Calculated properties

| compound | symmetry | case | functional | remark | result |
|---|---|---|---|---|---|
| TaW6 (100) | I4/mmm, tetragonal | 4.8 Å thick film | PBEsol | - | average DOS within approximately ±0.2 eV of the Fermi level 1.100 states/eV per atom |
| CaY2Ag6 (10-10) | P6/mmm, hexagonal | 7.0 Å thick film | PBEsol | - | average DOS within approximately ±0.2 eV of the Fermi level 0.584 states/eV per atom |
| Mg5Cu4Zn | P4/mmm | - | PBEsol | - | average DOS within approximately ±0.2 eV of the Fermi level 0.311 states/eV per atom |
| CoNi5 | P2/m | (001) surface, 18.0 Å film | r2SCAN | - | average DOS within approximately ±0.2 eV of the Fermi level 1.050 states/eV per atom; electron spin polarization in an energy window around EF -72.43 %; maximum spin magnetic moment on a single atom 1.916 μ_B |
| Ta11W (010) | Cmmm, orthorhombic | 20.8 Å thick film | HSE06 | - | average DOS within approximately ±0.2 eV of the Fermi level 0.948 states/eV per atom |
| WIrCo2 | - | (010)-cut slab, ~9 Å slab cut parallel to {10-10} of the hexagonal parent structure, with Ru occupying the outermost Ir sites | PBEsol | - | average DOS within approximately ±0.2 eV of the Fermi level 1.075 states/eV per atom; electron spin polarization in an energy window around EF 14.46 %; maximum spin magnetic moment on a single atom 0.474 μ_B |
| Hf4Ru3Ir | - | (100)-cut slab, film thickness ~11 Å, {110}-oriented with respect to the parent cubic axes, Fe in place of the outermost Ru | mBEEF | - | average DOS within approximately ±0.2 eV of the Fermi level 0.417 states/eV per atom; electron spin polarization in an energy window around EF -20.37 %; maximum spin magnetic moment on a single atom 1.844 μ_B |
| LaRhPdP2 | - | (100) film, about 8 Å thick (on the ordered crystal's own axes) | PBEsol+SOC | - | average DOS within approximately ±0.2 eV of the Fermi level 0.613 states/eV per atom |
| Pt3AuZn4 (110) | P4/mmm, tetragonal | 4.0 Å thick film | WC | - | average DOS within approximately ±0.2 eV of the Fermi level 0.389 states/eV per atom |
| MnRu5Al4 | P4/mmm | - | PBEsol | - | average DOS within approximately ±0.2 eV of the Fermi level 0.725 states/eV per atom; electron spin polarization in an energy window around EF 19.06 %; Voigt–Reuss–Hill shear modulus 120.2 GPa; Young's modulus (Voigt–Reuss–Hill average) 306.3 GPa; second-order elastic constant C11 347.7 GPa; second-order elastic constant C12 167.5 GPa |
| Sc4CoPd2Zn | R-3m, rhombohedral | - | PBEsol | - | average DOS within approximately ±0.2 eV of the Fermi level 0.630 states/eV per atom |
| Ni4Al | I4/m, tetragonal | - | PBEsol | - | average DOS within approximately ±0.2 eV of the Fermi level 1.369 states/eV per atom; Voigt–Reuss–Hill shear modulus 84.40 GPa; Young's modulus (Voigt–Reuss–Hill average) 223.1 GPa; second-order elastic constant C11 303.9 GPa; second-order elastic constant C12 150.0 GPa; second-order elastic constant C13 173.0 GPa |
| YCo2Ge2 (100) | P4/nmm, tetragonal | 4.0 Å thick film | HSE06 | doubtful | average DOS within approximately ±0.2 eV of the Fermi level 0.578 states/eV per atom |
| NbW4 (110) | C2/m, monoclinic | 8.5 Å thick film | SCAN+rVV10 | - | average DOS within approximately ±0.2 eV of the Fermi level 0.758 states/eV per atom |
| Ti3AgTe6 (11-20) | R-3, rhombohedral | 9.8 Å thick film | PBEsol | - | average DOS within approximately ±0.2 eV of the Fermi level 0.550 states/eV per atom |
| Ti4Ag3 (110) | I4/mmm, tetragonal | 8.1 Å thick film | r2SCAN+rVV10 | - | average DOS within approximately ±0.2 eV of the Fermi level 1.250 states/eV per atom |
| CaAu2AgZn2 (10-10) | P-3m1, trigonal | 7.7 Å thick film | r2SCAN+SOC | doubtful | average DOS within approximately ±0.2 eV of the Fermi level 0.291 states/eV per atom |
| Y6C2PS3 (010) | C2/m, monoclinic | 5.6 Å thick film | r2SCAN+SOC | - | average DOS within approximately ±0.2 eV of the Fermi level 0.271 states/eV per atom |
| Nb10C7 (010) | C2/m, monoclinic | 15.5 Å thick film | r2SCAN | - | average DOS within approximately ±0.2 eV of the Fermi level 0.541 states/eV per atom |
| BaSrPtGe | R3m, rhombohedral | - | HSE12s | - | average DOS within approximately ±0.2 eV of the Fermi level 0.523 states/eV per atom; average Fermi velocity 3.533 10⁵ m/s |
| SrPdIn (10-10) | P-62m, hexagonal | 13.0 Å thick film | r2SCAN+D3(BJ)-ATM | doubtful | average DOS within approximately ±0.2 eV of the Fermi level 0.564 states/eV per atom |
| TiZn | P4/mmm, tetragonal | - | PBEsol | - | average DOS within approximately ±0.2 eV of the Fermi level 1.058 states/eV per atom; average Fermi velocity 3.199 10⁵ m/s |
| Sc2CuGa2 (100) | P4/mbm, tetragonal | 12.9 Å thick film | MS1 | - | average DOS within approximately ±0.2 eV of the Fermi level 0.736 states/eV per atom |
| Sc4Au2AgGa | R-3m, rhombohedral | - | vdW-DF2 | - | average DOS within approximately ±0.2 eV of the Fermi level 0.962 states/eV per atom |
| NbNiAl2 (100) | I-4m2, tetragonal | 5.7 Å thick film | PBEsol | - | average DOS within approximately ±0.2 eV of the Fermi level 0.747 states/eV per atom |
| Ba2SrCa (110) | P4mm, tetragonal | 10.1 Å thick film | HISS+SOC | - | average DOS within approximately ±0.2 eV of the Fermi level 1.209 states/eV per atom |
| Ca2Zn3Al (010) | Cm, monoclinic | 6.7 Å thick film | LDA | - | average DOS within approximately ±0.2 eV of the Fermi level 0.686 states/eV per atom |
| Ir3PtAl4 (110) | P4/mmm, tetragonal | 4.1 Å thick film | HSE06 | - | average DOS within approximately ±0.2 eV of the Fermi level 0.412 states/eV per atom |
| Ge6SiC | Cm | (010) surface, 5.6 Å film | optB88-vdW | - | average DOS within approximately ±0.2 eV of the Fermi level 0.332 states/eV per atom |
| YNi2Sb2 | - | (100)-cut slab, ~9 Å thick, indexed on the ordered crystal's axes | HSEsol | - | average DOS within approximately ±0.2 eV of the Fermi level 0.364 states/eV per atom |
| Heusler HoAu2In (110) | - | 4.9 Å thick film | r2SCAN | doubtful: the cells may be in different spin or electronic states, so their differences needn't come from the stated change | average DOS within approximately ±0.2 eV of the Fermi level 0.982 states/eV per atom; electron spin polarization in an energy window around EF -59.20 %; maximum spin magnetic moment on a single atom 3.497 μ_B |
| LaZnAl | Imm2 | (100) surface, 4.6 Å film | PBEsol | - | average DOS within approximately ±0.2 eV of the Fermi level 1.178 states/eV per atom |